Calculated properties

MgHgS2 (R3m) by PET-MAD-S 1.6 (machine-learned potential) → formation energy per atom -0.9 eV atom⁻¹
GaAlP2 (Pmc21) by DFT (PBE) (remark: doubtful) → effective mass of electrons 0.32 m0
Hf2CaSrO6 (I-42m), -1.2% biaxial strain in the (001) plane by DFT (LDA) (remark: doubtful) → directional harmonic mean hole mass ⟨1/mh*⟩⁻¹ 0.802 m0
Hf2NTe (Pmm2) by DFT (LDA) → density of electronic states g(E) within roughly 0.2 eV on either side of the Fermi level 0.497 states/eV per atom, mean carrier speed at the Fermi energy 3.629 10⁵ m/s